According to rev-vdW-DF2, an ordered monolayer of the sulfonic acid C8H18O3S (R-SO3H → RSO3* + H*, R = octyl, H* on a surface anion) on pristine (-111) facet of monoclinic-phase ZrO2 (2.25 molecules per nm², 1 per cell) (remark: this kind of calculation missed its lab check) has a SAM thickness (uncoated surface's top atom to molecules' top atom, H atoms excluded) of 6.0 Å. According to rev-vdW-DF2, an ordered monolayer of the carboxylic acid C13H10O2 (R-COOH → RCOO* + H*, R = biphenyl-4-yl, H* on a surface anion) on pristine (-111) facet of monoclinic-phase HfO2 (2.29 molecules per nm², 1 per cell) (remark: this kind of calculation missed its lab check) has a SAM thickness (uncoated surface's top atom to molecules' top atom, H atoms excluded) of 6.2 Å. At the rev-vdW-DF2 level, an ordered monolayer of the alkyne C8H6 (R-C≡CH → RCC* + ½ H2, R = phenyl) on pristine Mo(110) (4.09 molecules per nm², 2 per cell) (remark: this kind of calculation missed its lab check) shows a SAM thickness (uncoated surface's top atom to molecules' top atom, H atoms excluded) of 5.7 Å. According to rev-vdW-DF2, an ordered monolayer of the amine C18H39N (R-NH2 → RNH2*, R = octadecyl) on pristine Co(0001) (3.81 molecules per nm², 1 per cell) (remark: this kind of calculation missed its lab check) has a SAM thickness (uncoated surface's top atom to molecules' top atom, H atoms excluded) of 16.2 Å. According to rev-vdW-DF2, an ordered monolayer of the phosphonic acid C6H7O3P (R-PO(OH)2 → RPO3* + H2, R = phenyl) on pristine W(110) (4.72 molecules per nm², 2 per cell) (remark: this kind of calculation missed its lab check) has a SAM thickness (uncoated surface's top atom to molecules' top atom, H atoms excluded) of 7.2 Å. According to rev-vdW-DF2, an ordered monolayer of the thiol C10H5F17S (R-SH → RS* + H*, R = 1H,1H,2H,2H-perfluorodecyl, H* on a surface anion) on clean (0001) facet of α-phase Al2O3 (2.56 molecules per nm², 1 per cell) (remark: this kind of calculation missed its lab check) has a SAM thickness (uncoated surface's top atom to molecules' top atom, H atoms excluded) of 10.4 Å. According to rev-vdW-DF2, an ordered monolayer of the carboxylic acid C7H5F9O2 (R-COOH → RCOO* + ½ H2, R = 1H,1H,2H,2H-perfluorohexyl) on pristine Cu(111) (2.6 molecules per nm², 1 per cell) (remark: this kind of calculation missed its lab check) has a SAM thickness (uncoated surface's top atom to molecules' top atom, H atoms excluded) of 9.0 Å. According to rev-vdW-DF2, an ordered monolayer of the alcohol C4H10O (R-OH → RO* + H*, R = butyl, H* on a surface anion) on bare anatase TiO2(101) (2.58 molecules per nm², 1 per cell) (remark: this kind of calculation missed its lab check; protons moved, so the layer isn't quite the equation's product) has a SAM thickness (uncoated surface's top atom to molecules' top atom, H atoms excluded) of 2.8 Å. At the rev-vdW-DF2 level, an ordered monolayer of the thiol C6H5F9S (R-SH → RS* + H*, R = 1H,1H,2H,2H-perfluorohexyl, H* on a surface anion) on bare Cu2O(111) surface (1.61 molecules per nm², 1 per cell) (remark: this kind of calculation missed its lab check; a non-stoichiometric surface may be more stable; includes a rearrangement of the surface) shows a SAM thickness (uncoated surface's top atom to molecules' top atom, H atoms excluded) of 4.7 Å. At the rev-vdW-DF2 level, an ordered monolayer of the aminosilane C6H17NSi (O-H* + R-SiMe2(NMe2) → O-SiMe2R* + HNMe2, R = ethyl) on α-quartz SiO2(0001) with 9.7 geminal silanols per nm² (2.44 molecules per nm², 2 per cell) (remark: this kind of calculation missed its lab check) shows a SAM thickness (uncoated surface's top atom to molecules' top atom, H atoms excluded) of 3.7 Å. According to rev-vdW-DF2, an ordered monolayer of the carboxylic acid C19H38O2 (R-COOH → RCOO* + ½ H2, R = octadecyl) on bare Ta(110) (5.21 molecules per nm², 2 per cell) (remark: this kind of calculation missed its lab check; a carboxylate has bent over, and binds through its carbon too) has a SAM thickness (uncoated surface's top atom to molecules' top atom, H atoms excluded) of 22.4 Å. According to rev-vdW-DF2, an ordered monolayer of the phosphonic acid C2H7O3P (R-PO(OH)2 → RPO3H* + ½ H2, R = ethyl) on bare TiN(100) (3.2 molecules per nm², 2 per cell) (remark: this kind of calculation missed its lab check) has a SAM thickness (uncoated surface's top atom to molecules' top atom, H atoms excluded) of 4.2 Å. At the rev-vdW-DF2 level, an ordered monolayer of the silanetriol C18H40O3Si (O-H* + R-Si(OH)3 → O-Si(OH)2R* + H2O, R = octadecyl) on 4H-SiC(0001), with one OH on each top Si atom (3.49 molecules per nm², 2 per cell) (remark: this kind of calculation missed its lab check; on the hexagonally stacked one of this polytype's two terraces; the silanes aren't cross-linked; a proton has passed between the heads, so the equation gives their average form) shows a SAM thickness (uncoated surface's top atom to molecules' top atom, H atoms excluded) of 15.9 Å. At the rev-vdW-DF2 level, an ordered monolayer of the silanetriol C4H12O3Si (O-H* + R-Si(OH)3 → O-Si(OH)2R* + H2O, R = butyl) on β-Si3N4(0001) surface bearing 6.0 OH and 6.0 NH per square nanometer (2 molecules per nm², 1 per cell) (remark: this kind of calculation missed its lab check; the silanes aren't cross-linked) shows a SAM thickness (uncoated surface's top atom to molecules' top atom, H atoms excluded) of 3.7 Å. At the rev-vdW-DF2 level, an ordered monolayer of the alkene C12H7F17 (Si-H* + R-CH=CH2 → Si-CH2CH2R*, R = 1H,1H,2H,2H-perfluorodecyl) on Si(111), with one H on each top Si atom (2.61 molecules per nm², 1 per cell) (remark: this kind of calculation missed its lab check) shows a SAM thickness (uncoated surface's top atom to molecules' top atom, H atoms excluded) of 12.4 Å. At the rev-vdW-DF2 level, an ordered monolayer of the sulfonic acid C4H10O3S (R-SO3H → RSO3* + ½ H2, R = butyl) on pristine Ru(0001) (4.54 molecules per nm², 2 per cell) (remark: this kind of calculation missed its lab check) shows a SAM thickness (uncoated surface's top atom to molecules' top atom, H atoms excluded) of 7.1 Å.